First-principles data

amorphous mixed oxide of indium, gallium and zinc in the atomic proportions 1:2:1, O atom (neighbours Ga at 1.91 Å (which has 4 O), Zn at 1.97 Å (5 O), Zn at 2.05 Å (4 O), Zn at 2.10 Å (4 O)), defect-free quenched configuration #2, spectral broadening 1 eV, measured ZnO peak used as the energy calibration standard; r2SCAN with half a core hole (remark: such values missed their lab check; a learned potential made the glass); O K-edge absorption onset at a cross section of 0.25 Mb: 532.59 eV; centre of gravity of the oxygen K-edge X-ray absorption spectrum over 528–548 eV: 538.94 eV; energy of the 1st of 3 peaks in the oxygen K-edge X-ray absorption spectrum: 534.8 eV; position of the 2nd of 3 oxygen K-edge absorption peaks: 538.3 eV; energy of the 3rd of 3 absorption maxima at the oxygen K edge: 544.7 eV
gas-phase silylation reaction AlH(CH3)2 + SiH4 → Al(SiH3)(CH3)2 + H2; PBE0-D3(BJ)//ωB97X-D3(BJ) (remark: not checked against measurements); enthalpic barrier at 298 K from infinitely separated reactants along the singlet reaction path: 76.7 kJ/mol
zinc and silicon co-doped zinc blende GaN, 8.33 at.% Zn and 8.33 at.% Si on the cation sublattice, zero pressure, one Ga40Zn4Si4N48 SQS; DFT (PBEsol) (remark: not checked against measurements); a: 4.475 Å
nickel monoaluminide (NiAl) in Pm-3m, point defect Mg_Ni; r2SCAN meta-GGA (remark: not checked against measurements); defect formation energy relative to the lowest-energy Mg site at the Ni-rich limit where a native defect becomes spontaneous: 2.31 eV; defect formation energy relative to the lowest-energy Mg site at the Al-rich limit where a native defect becomes spontaneous: 0.26 eV; formation energy relative to the most stable Mg site, at the midpoint of the chemical potential range: 1.28 eV
HF2⁻-induced Si–C bond scission in Si(CH3)3–CH3 (low-k OSG cluster model) in aqueous solution, 3 extra explicit H2O, [etchant] = 1 M, direct, adduct-free alternative to the lowest pathway found; ωB97M-V/C-PCM//B3LYP-D4 (remark: this method missed its lab check); Gibbs free energy of activation ΔG‡ at 25 °C for the greatest climb from the reactants or any previously reached minimum: 225.2 kJ/mol
alpha-Al2O3 in R-3c, Cd on Al's site, charge -1, no free-carrier scattering, 1e20 defects/cm³, averaged over directions; PBEsol (partly with r2SCAN force constants) + T-matrix and Boltzmann transport (remark: the same calculation in r2SCAN missed its lab check on dopants that give free carriers; the defect's scattering is probably a little low; may not be converged in the phonon mesh); drop in κ_lat at room temperature: 28 %; extra thermal resistivity at room temperature: 11 m K/kW
gaseous CoCl2(py)⁺, quintet, cation of: dichloro(pyridine)cobalt; r2SCAN-D4//ωB97X-D3(BJ) (remark: the triplet is spin-contaminated, so the true gap may differ much); triplet–quintet electronic energy gap, E(triplet) − E(quintet): 1.09 eV
low-density amorphous structure of InGaZnO4 at 4.75 grams per cubic centimetre, In atom (bonded to 5 O; 3.56 Å from the defect) at an O vacancy (charge 0; the missing O was bonded to 2 In and 1 Zn; nearest metals In at 1.8 Å, Zn at 2.2 Å, In at 2.5 Å, Ga at 3.3 Å and In at 3.6 Å); HSE06 on r2SCAN geometries (remark: such values missed their lab check, which had only other elements; a learned potential made the glass; includes a lasting rearrangement of the glass); ¹¹⁵In NMR quadrupolar coupling parameter C_Q: 374 MHz
indium phosphide (InP) in F-43m, slip by 1/6[11-2] on the (111) plane, glide set, free-electron concentration of 10×10²⁰ cm⁻³; HSE06 on r2SCAN geometries (remark: not checked against measurements); unstable SFE with out-of-plane relaxation only: 1090 mJ/m²; γ-surface energy at the full slip vector, atoms relaxed only perpendicular to the slip plane: 18.8 mJ/m²
180° ferroelectric domain wall lying in the (21-30) plane of wurtzite SiC, IDB* model, kink interval 2½ cells, step mechanism: kink motion, biaxial strain (in the plane perpendicular to the polarization axis): -2%; r2SCAN+rVV10; avg. Si bond length, mid-domain: 1.862 Å; lav(Si), domain wall: 1.851 Å; mean bond length of Si at the moving wall's transition state: 1.846 Å
bare Au(111), ordered monolayer of the thiol C8H18S (R-SH → RS* + ½ H2, R = octyl), 3.92 molecules per nm², 2 per cell; rev-vdW-DF2 (remark: this kind of calculation missed its lab check; without the metal adatoms that real thiolates bind; without the herringbone reconstruction); film thickness from the topmost atom of the uncoated substrate to the topmost atom of the monolayer, ignoring hydrogen: 9.4 Å
calcium fluoride (CaF2) in Fm-3m, point defect S_F; r2SCAN with HSE06 band edges (remark: the host's gap may be too narrow; this method missed its lab check); charge-state transition level (+/0) referenced to the VBM: 3.66 eV; charge-state transition level (+/0) under the CBM: 5.79 eV; charge-state transition level (0/−) referenced to the VBM: 4.84 eV; charge-state transition level (0/−) under the CBM: 4.61 eV
aqueous [Ti(C3H6NO2)(OH)3(H2O)], distorted octahedral, singlet, ligand bound by 1 amine N and 1 carboxyl O; ligand, in any protonation state: β-alaninate; B3LYP-D4/C-PCM with no outer waters; r(Ti–O_carboxyl): 2.002 Å; d(Ti–N_amine): 2.252 Å; minimum titanium–oxygen bond length to an OH ligand: 1.839 Å; Ti–OH bond length (max): 1.857 Å; r(Ti–O_water): 2.282 Å
bixbyite indium oxide, nearest-neighbor V_In–Ti_In pair, charge -1, spin 1/2, on the In site with 6 O at a mean 2.18 Å and the In site with 6 O at a mean 2.19 Å, about C1 symmetry, nucleus: In with 6 O at 2.11 to 2.23 Å, 2.23 Å from the atom with the most spin; DD-PBE0 on HSE06 geometries (remark: this charge is never the stable one); indium-115 quadrupole coupling constant eQV_zz/h: 158 MHz; atomic spin population (Voronoi partitioning): -0.006 electrons
gas-phase ion-pair formation e⁻ + HfF4(thf) → HfF4⁻ + THF⁺ + e⁻, thf: tetrahydrofuran; ωB97M-V//ωB97X-D3(BJ) (remark: not checked against measurements); Eth (thermochemical, 0 K): 9.91 eV
gaseous Co(OH), name: hydroxocobalt; PBE0-D3(BJ)//ωB97X-D3(BJ) (remark: not checked against measurements; not a one-electron transition, so may not be a spectrum's first strong band); ionization energy without geometry relaxation: 8.00 eV
wurtzite AlN with Ca on 16.7% of the cation sites and Si on 16.7% of the cation sites, (0001) film at +2% biaxial strain, one quasi-random Al32Ca8Si8N48 cell, single domain; r2SCAN meta-GGA (remark: not checked against measurements); stiffness matrix element C11: 281 GPa; stiffness matrix element C12: 104 GPa; stiffness matrix element C13: 96 GPa; stiffness matrix element C33: 263 GPa; stiffness matrix element C44: 100 GPa
dissociation of adsorbed AlHBr into adsorbed AlH and Br on W(110); rev-vdW-DF2 (remark: this method missed its lab check); ETS − EIS, with the adsorbed reactant as initial state: 0.24 eV
aqueous cleavage of the Si-O bond of Si(OH)2-O in the ring Si(OH)2O(SiH2O)3 (a cluster model of SiO2) by HF with H3O⁺, 1 M pre-complexed etchant, +3 explicit H2O, associative route; LC-ωPBE-D3(BJ)/SMD//B3LYP-D4 (remark: this method missed its lab check); ΔG(separated reactants → reactant complex) at 25 °C: 24.8 kJ/mol; relative Gibbs free energy of TS1 (Si-F bond forming and 3 H transfers, 25 °C, separated reactants set to zero): 64.7 kJ/mol; G(adduct intermediate) − G(separated reactants) at 25 °C: 31.4 kJ/mol; G(TS2) − ΣG(isolated reactants) for Si–O bond breaking with 2 H transfers at 25 °C: 54.4 kJ/mol; Gibbs energy ΔG of the post-reactive complex relative to the reactants at infinite separation (25 °C): 21.8 kJ/mol
Ga_Al in CoAl(110) (top surface layer, Al/Co-terminated); RPBE on rescaled rev-vdW-DF2 geometries (remark: the same calculation in rev-vdW-DF2 missed its lab check on pure metals); substitution energy of Ga for Al (Ga referenced to gas-phase GaH3 minus 3/2 H2, Al to solid Al): -1.01 eV; energy of segregation from the corresponding site 4.1 Å deep to this site (negative if favorable): -0.53 eV
SiI4 on β-Si3N4(0001) with surface coverages of 6.0 NH2/nm² and 6.0 NH/nm², intact molecule, surface coverage 0.67 nm^-2; RPBE-D3//r2SCAN+rVV10 (remark: not checked against measurements); adsorbate binding energy Eb (more negative = stronger binding): -0.58 eV
zinc oxide (ZnO) in P63mc, beryllium on a zinc site at an I2-type (0001) stacking fault, in the q = 0 charge state; r2SCAN meta-GGA; QTAIM charge of Be in the site adjacent to the fault plane: 1.77 e; nearest-neighbour distance of Be at the site closest to the fault plane: 1.697 Å; beryllium Bader net charge away from the fault (bulk-like site): 1.77 e; nearest-neighbor distance of Be far from the fault: 1.693 Å; relaxation volume far from the fault: -12.3 Å3
H2O2 on a single free h-BN sheet, intact molecule, surface coverage 0.74 nm^-2; r2SCAN+rVV10 (remark: not checked against measurements); adsorbate binding energy Eb (more negative = stronger binding): -0.23 eV
amorphous mixed oxide of indium, gallium and zinc in the atomic proportions 5:1:6, O atom (bonded to 1 In and 3 Zn; 3.50 Å from the defect) at an O vacancy (charge 0; the missing O was bonded to 1 In and 3 Zn; nearest metals In at 1.5 Å, Zn at 1.8 Å, Zn at 1.9 Å, Zn at 2.6 Å and Zn at 3.0 Å); LAK on r2SCAN geometries (remark: such values missed their lab check; a learned potential made the glass); C_Q(¹⁷O): -3.23 MHz
alpha-tin monoxide in P4/nmm, point defect Ge_Sn, using elemental reference phases for the atomic chemical potentials; rev-vdW-DF2 with HSE06 band edges (remark: an unsure finite-size correction; not checked against measurements); ΔHf (EF = E_VBM + Eg/2): 0.40 eV; lowest-formation-energy charge state at midgap: 0.00 e
gallium nitride (GaN), nearest-neighbor B_Ga–B_Ga pair, charge +1, spin 1/2, about C1 symmetry, nucleus: B with 4 N at 1.60 to 1.66 Å, part of the defect, 1.6 Å from the atom with the most spin; r2SCAN on HSE06 geometries; CQ(¹¹B): -0.28 MHz; atomic spin population (Voronoi partitioning): -0.016 electrons
bare Cu(111) slab, one impact of a neutral 25 eV H atom, incidence: normal, impact parameters: 0.71 Å and 1.90 Å (two first-layer Cu atoms), slab temperature: 0 K, depth origin: topmost host atom, positive downward; r2SCAN molecular dynamics (remark: the total energy wasn't well conserved; one trajectory, not a mean; leaves out the loss to the electrons, which may be larger); kinetic energy (KE) of the substrate atoms at a simulation time of 0.1 fs: 0.00 eV; kinetic energy (KE) of the substrate atoms at a simulation time of 1 fs: 0.00 eV; kinetic energy (KE) of the substrate atoms at a simulation time of 1.9 fs: 0.00 eV; kinetic energy (KE) of the substrate atoms at a simulation time of 2.8 fs: 0.00 eV; kinetic energy (KE) of the substrate atoms at a simulation time of 3.8 fs: 0.10 eV; kinetic energy (KE) of the substrate atoms at a simulation time of 4.8 fs: 0.24 eV
bare ruthenium(0001), H2O adsorbed on a full inhibitor layer of butylamine (bound by BuNH2 → C4H10N* + ½ H2; 2.5 per nm²), supercell area 1.57 nm², p_gas = 10 Pa; transition-state theory on optB88-vdW//r2SCAN+rVV10 (remark: r2SCAN+rVV10 missed its lab check on layers' densities and losses); log10 of the equilibrium fractional coverage by the intact molecule at 250 °C, ignoring reactions: -4.8
aluminum nitride (AlN), point defect Ge_N, charge +2, spin 3/2, about C3v symmetry, nucleus: Al with 4 N at 1.85 to 1.94 Å and 1 Al at 2.61 Å, 4.63 Å from the atom with the most spin, mean of 3 alike; r2SCAN on HSE06 geometries (remark: the isotropic part lacks core polarization); isotropic ²⁷Al HFCC: 4.44 MHz; ²⁷Al anisotropic hyperfine constant b (A∥ = a + 2b): 0.82 MHz
hydroxylated α-cristobalite SiO2(101) (single silanols, 4.9 OH/nm²), Hf atom (in Cl3H2HfO3Sn; bonded to 2 O and 3 Cl) of the adsorbed product of the step Sn-O-H* + HfCl4 → Sn-O-HfCl3* + HCl (earlier: SnCl4 binds at O-H and loses Cl as HCl, then H2O replaces the grafted group's Cl with OH, releasing HCl (three times)), surface concentration Γ = 0.61 nm⁻²; r2SCAN on r2SCAN+rVV10 geometries (remark: the product may have lower forms); ground-state partial charge on Hf from Bader analysis: 2.45 e; net Bader charge of the core-ionized hafnium atom, core-hole charge included: 2.50 e; Bader electrons gained by the adsorbate upon core-hole creation (overestimates the charge transfer): 0.11
reaction TaCl5(g) + e⁻ → TaCl4⁺(g) + Cl(g) + 2e⁻; ωB97M-V//ωB97X-D3(BJ) (remark: not checked against measurements); Eth (thermochemical, 0 K): 10.77 eV
monoclinic gallium oxide, nearest-neighbor H_i–Li_Ga pair, charge -1, at a 4-fold site of Ga, Cs symmetry, local vibrational mode: the highest of 2, mainly a stretch of O-H; r2SCAN meta-GGA; Δω_harm (H→D at the defect): -998.5 cm^-1; harmonic frequency ratio r = ω(H)/ω(D) for deuterium substitution of the defect's hydrogen: 1.374; ¹⁶O → ¹⁸O isotope shift of the harmonic frequency for an O atom 0.97 Å from the defect H atom: -11.8 cm^-1